Simulation summary

r2SCAN+rVV10 gives 4-atom Nb nucleus on an Ag(111) substrate (lowest in energy among the heaped or upright isomers) a r_min(Nb-Nb) within the cluster of 2.52 Å, a closest contact with a surface Ag atom of 2.81 Å, a net Bader charge of the cluster of 1.13 e, a cluster net spin magnetic moment from Hirshfeld analysis of 0.0 μB and a cluster–support adhesion energy, E_adh (gas-phase cluster fixed in the adsorbed geometry as reference, positive for binding) of 5.81 eV.